Task: estimate the DFT (r2SCAN) result for a Si dopant on an In site neighboring a P-on-In antisite in zinc-blende InP (charge +1, atom: P with 3 P at 2.24 to 2.27 Å, part of the defect).
Answer: P Bader charge q (ground state) 0.11 e and Δq_Bader(P) relative to the pristine bulk 0.93 e

Task: estimate the DFT (r2SCAN) result for P interstitial migration in Ti in P63/mmc, No. 194 (highest saddle point for 3D diffusion, P coordinated by 6 Ti, host Ti displaced from lattice sites).
Answer: P Bader charge -1.95 e and phosphorus atomic volume V from Bader partitioning 21.7 Å³

Task: estimate the DFT (r2SCAN) result for P interstitial migration in NTi2 in P42/mnm, No. 136 (kick-out configuration with P in place of N at the energy minimum, taken at the highest saddle for 3D migration, with 6 Ti and 1 N around P and host N away from the lattice positions).
Answer: P Bader charge -1.74 e and phosphorus atomic volume V from Bader partitioning 19.3 Å³

Q: What does DFT (r2SCAN) give for N on P's site next to O on P's site in zinc-blende GaP in F-43m (charge -1)?
A: The q_Bader(P) for one atom 3.5 Å from the defect center is -0.82 e, the q_Bader(Ga) for one atom 3.8 Å from the defect center is 1.03 e, the q_Bader(Ga) for one atom 3.9 Å from the defect center is 0.79 e, the q_Bader(P) for one atom 4.1 Å from the defect center is -0.81 e, the q_Bader(Ga) for one atom 4.1 Å from the defect center is 0.98 e and the q_Bader(Ga) for one atom 4.3 Å from the defect center is 0.78 e.

Task: estimate the DFT (r2SCAN) result for P in an interstitial position in Si2Ti in Fddd, No. 70 (lowest-energy site, P kicks out Si and occupies its site, P coordinated by 5 Ti and 9 Si, host Si displaced off-lattice).
Answer: P Bader charge -1.16 e and phosphorus atomic volume V from Bader partitioning 17.6 Å³

Q: What does r2SCAN on r2SCAN+rVV10 geometries give for a P atom (in a molecule with no bond to the surface; bonded to 3 C) of intact adsorbed PEt3 on silanol-terminated SiO2 (α-cristobalite, (101) face) with 4.9 single ≡Si–OH sites per nm² (areal coverage of 0.61 per square nanometer)?
A: The ground-state q_Bader(P) is 1.44 e, the atoms-in-molecules (AIM) charge on P with the core vacancy present and its charge counted is 0.31 e and the Bader electrons gained by the adsorbate upon core-hole creation (overestimates the charge transfer) is 0.11.

Q: What does DFT (r2SCAN) give for P interstitial migration in Al3Nb in I4/mmm, No. 139 (2D migration within the (001) plane, highest saddle point, P with 5 Al + 2 Nb neighbours, host Al relaxed off-site)?
A: The P Bader charge is -2.19 e and the phosphorus atomic volume V from Bader partitioning is 21.9 Å³.